compound & space group & system & method & remark & result \\
\hline
one excess Ta atom in hydrogenated a-SiCN at 39 at.% H & - & charge 0, mean over cells' lowest sites & HSE06 on r2SCAN geometries & not checked against measurements; the glass is a bond-switching model & E$_{sol}$ (ref. free Ta atom) -5.31 eV \\
an extra Y atom in amorphous SiOCN with 11% H & - & charge +2, Fermi level at mid-gap, mean over cells' lowest sites & DD-PBE0 on r2SCAN geometries & not checked against measurements; the glass is a bond-switching model & E$_{sol}$ (ref. free Y atom) -4.22 eV \\
cubic Mo$_3$Si & Pm$\bar{3}$n & substitutional Zn impurity at the Si site & RPBE on r2SCAN geometries & not checked against measurements & solution energy of Zn relative to bulk Zn and bulk Si 1.15 eV \\
cubic Pd & Fm$\bar{3}$m & P–vacancy complex, P next to 8 Pd, including the vacancy's formation, P taken from P2 gas & DFT (r2SCAN) & not checked against measurements; run without spin, though r2SCAN would give the crystal moments & heat of solution without zero-point correction -1.96 eV; E$_{sol}$ (with ZPE) -1.95 eV \\
an extra Pt atom in amorphous Ta50N32O18 & - & relaxed from the largest voids, mean over sites & RPBE on r2SCAN geometries & not checked against measurements; a learned potential made the glass; the glass settled further at some sites & solution energy referenced to bulk Pt 0.56 eV \\
WN & Pm-3m & O trapped at a vacancy of W, O next to 3 W, host N displaced off the lattice sites, including the vacancy's formation, O taken from O2 gas, removed W referred to the pure element & PBEsol on rescaled r2SCAN geometries & not checked against measurements & heat of solution without zero-point correction 0.11 eV; zero-point-corrected dissolution energy (zero-point term from r²SCAN) 0.15 eV \\
hexagonal NV & P$\bar{6}$m2 & substitutional Be impurity at the N site, rich limits set by the pure elements or spontaneous vacancies, ignoring other compounds & optB86b-vdW on r2SCAN geometries & not checked against measurements; a structure wasn't relaxed in its final electronic state & heat of solution of bulk beryllium at the V-rich limit 3.83 eV; heat of solution of bulk beryllium at the N-rich limit 6.56 eV \\
cubic CoSi$_2$ & Fm$\bar{3}$m & substitutional Os impurity at the Co site, rich limits set by the pure elements or spontaneous vacancies, ignoring other compounds & RPBE on r2SCAN geometries & not checked against measurements & heat of solution of bulk osmium at the Co-rich limit 1.24 eV; heat of solution of bulk osmium at the Si-rich limit 0.00 eV \\
trigonal CTa$_2$ & P$\bar{3}$m1 & substitutional Ge impurity at the Ta site & optB86b-vdW on r2SCAN geometries & not checked against measurements & solution energy of Ge relative to bulk Ge and bulk Ta 3.22 eV \\
a-GeSe$_2$ & - & one Kr atom, at one cell's lowest site, centred 3.34 Å from the nearest atom of the undisturbed glass, closest contact Kr to Se 3.67 Å & rev-vdW-DF2 on r2SCAN+rVV10 geometries & not checked against measurements; a learned potential made the glass & solution energy E$_{sol}$ (gas-phase reference, negative = bound) -0.19 eV \\
tetragonal N$_2$TaTi & I4$_1$/amd & Zn at an interstitial site, an ordered alloy & optB86b-vdW on r2SCAN geometries & not checked against measurements & solution energy of Zn relative to bulk Zn 9.06 eV \\
hexagonal AlCTi$_2$ & P6$_3$/mmc & Ar at an interstitial site, most stable site, Ar next to 2 Ti and 3 Al, host Al displaced off the lattice sites, Ar taken from Ar gas & PBEsol on rescaled r2SCAN geometries & not checked against measurements & heat of solution without zero-point correction 5.50 eV; zero-point-corrected dissolution energy (zero-point term from r²SCAN) 5.54 eV \\
one Ge interstitial in phosphorus-doped silica glass with one P per eight Si & - & charge 0, mean over cells' lowest sites & HSE06 on r2SCAN geometries & not checked against measurements; the glass is a bond-switching model & E$_{sol}$ (ref. free Ge atom) -1.92 eV \\
orthorhombic Si$_2$Ti & Cmcm & substitutional Li impurity at the Ti site & DFT (r2SCAN) & not checked against measurements & solution energy of Li relative to bulk Li and bulk Ti 2.27 eV \\
an extra Pt atom in fluorosilicate glass (SiOF) with 7% F & - & charge 0, mean over cells' lowest sites & HSE06 on r2SCAN geometries & not checked against measurements; the glass is a bond-switching model & E$_{sol}$ (ref. free Pt atom) -1.33 eV \\
a-LaAlO$_3$ & - & one H2 molecule, at one cell's lowest site, centred 2.44 Å from the nearest atom of the undisturbed glass, closest contact H to O 2.28 Å & rev-vdW-DF2 on r2SCAN+rVV10 geometries & not checked against measurements; a learned potential made the glass; a structure isn't fully relaxed & solution energy E$_{sol}$ (gas-phase reference, negative = bound) 0.03 eV \\
trigonal Al$_3$Ni$_2$ & P$\bar{3}$m1 & substitutional Re impurity at the Al site, the lowest of the inequivalent sites & optB86b-vdW on r2SCAN geometries & not checked against measurements & solution energy of Re relative to bulk Re and bulk Al 2.58 eV \\
hexagonal B$_2$Ta & P6/mmm & substitutional Sn impurity at the Ta site & PBEsol on r2SCAN geometries & not checked against measurements & solution energy of Sn relative to bulk Sn and bulk Ta 6.76 eV \\
hexagonal AlCTa$_2$ & P6$_3$/mmc & substitutional Pd impurity at the Al site & DFT (r2SCAN) & not checked against measurements & solution energy of Pd relative to bulk Pd and bulk Al 0.27 eV \\
tetragonal Ta & P4$_2$/mnm & Mn at an interstitial site & DFT (r2SCAN) & not checked against measurements & solution energy of Mn relative to bulk Mn 2.02 eV \\
orthorhombic IrSi & Pnma & substitutional Sn impurity at the Ir site, rich limits set by the pure elements or spontaneous vacancies, ignoring other compounds & RPBE on r2SCAN geometries & not checked against measurements & heat of solution of bulk tin at the Ir-rich limit 2.12 eV; heat of solution of bulk tin at the Si-rich limit 0.79 eV \\
orthorhombic Ni$_2$Si & Pnma & substitutional Ta impurity at the Ni site, the lowest of the inequivalent sites, rich limits set by the pure elements or spontaneous vacancies, ignoring other compounds & RPBE on r2SCAN geometries & not checked against measurements & heat of solution of bulk tantalum at the Ni-rich limit 0.98 eV; heat of solution of bulk tantalum at the Si-rich limit 0.21 eV \\
Mo2C & Pbcn & O trapped at a vacancy of Mo, O next to 5 Mo and 2 C, including the vacancy's formation, O taken from H2O with release of H2, removed Mo referred to the pure element & DFT (r2SCAN) & not checked against measurements; a lower form may have been missed & heat of solution without zero-point correction 3.36 eV; E$_{sol}$ (with ZPE) 3.14 eV \\
borosilicate glass with 4 B per 15 Si and one extra Rh atom & - & charge 0, mean over cells' lowest sites & PBEsol on r2SCAN geometries & not checked against measurements; the glass is a bond-switching model & solution energy referenced to bulk Rh 4.37 eV; E$_{sol}$ (ref. free Rh atom) -2.30 eV \\